DFT results

When triclinic lead oxalate (PbC2O4) (space group P-1) is calculated with r²SCAN+rVV10, the EFG Vzz (Pb) is -12.3 ×10²¹ V/m² and the ηQ(Pb) is 0.72.
When orthorhombic CsBa2PuO5 (space group Immm) is calculated with r2SCAN, the a-axis hole mass mh,a is 1.4 m_e, the effective hole mass along the crystallographic c axis is 6.5 m_e and the m*h,b is 7.4 m_e.